We ran r²SCAN with spin–orbit coupling on Na$_2$Ca$_3$Si$_3$O$_{10}$ in C2/c and found that its valence-band spin splitting is 0.00 meV, its valence-band spin-splitting coefficient α is 0.00 eV Å, its conduction-band spin splitting is 0.00 meV and its spin-splitting parameter α of the conduction band is 0.00 eV Å.

We ran r²SCAN with spin–orbit coupling on Lu$_3$TaO$_7$ in Pnma and found that its valence-band spin splitting is 0.00 meV, its valence-band spin-splitting coefficient α is 0.00 eV Å, its conduction-band spin splitting is 0.00 meV and its spin-splitting parameter α of the conduction band is 0.00 eV Å.

We ran r²SCAN with spin–orbit coupling on Rb$_2$AgLuF$_6$ in I4/m and found that its valence-band spin splitting is 0.00 meV, its valence-band spin-splitting coefficient α is 0.00 eV Å, its conduction-band spin splitting is 0.00 meV and its spin-splitting parameter α of the conduction band is 0.00 eV Å.

When ordered Hf$_{0.5}$Zr$_{0.5}$S$_3$ in Pm is calculated with r²SCAN with spin–orbit coupling, the valence-band spin splitting is 6 meV and the conduction-band spin splitting is 0.00 meV.

When Ba4PbBr10 in Immm is calculated with r²SCAN with spin–orbit coupling, the valence-band spin splitting is 0.00 meV, the valence-band spin-splitting coefficient α is 0.00 eV Å, the conduction-band spin splitting is 0.00 meV and the spin-splitting parameter α of the conduction band is 0.00 eV Å.

When NaPaTiO$_5$ in C2/c is calculated with r²SCAN with spin–orbit coupling, the valence-band spin splitting is 0.00 meV, the valence-band spin-splitting coefficient α is 0.00 eV Å, the conduction-band spin splitting is 0.00 meV and the spin-splitting parameter α of the conduction band is 0.00 eV Å.

We ran r²SCAN with spin–orbit coupling on SrCaMgSbAs in Cmc2$_1$ and found that its valence-band spin splitting is 0.00 meV, its valence-band spin-splitting coefficient α is 0.15 eV Å and its conduction-band spin splitting is 0.00 meV.

We ran r²SCAN with spin–orbit coupling on C15H19ClN2Pd in P-1 and found that its valence-band spin splitting is 0.00 meV, its valence-band spin-splitting coefficient α is 0.00 eV Å, its conduction-band spin splitting is 0.00 meV and its spin-splitting parameter α of the conduction band is 0.00 eV Å.